With HISS + transition-state theory with a kT/h prefactor, we obtain for the Si-O• defect near the SiO2/Si(111) interface in interface model 2 (0.7 Å into the amorphous SiO2 from interface 2, total charge 0, reaction: O-H → bare O + H in a nearby bond) (remark: one path at one site in one model; not checked against measurements) an order of magnitude, log10(k/s⁻¹), of the forward rate with zero-point vibrational energy correction at 125 °C of -24.9, an order of magnitude, log10(k/s⁻¹), of the forward rate with zero-point vibrational energy correction at 400 °C of -9.2, a log10 of the reverse-reaction rate per second with zero-point vibrational energy correction, 125 °C of 2.7 and a log10 of the reverse-reaction rate per second with zero-point vibrational energy correction, 400 °C of 7.1.